Simulation summary

Compound	Symmetry	Case	Theory	Remark	Substitution energy E_sub [eV]
PtTe	R-3m, No. 166	Sb_Te, 1 in 14	DFT-LDA	doubtful: it includes the strain energy of another functional's geometry	0.12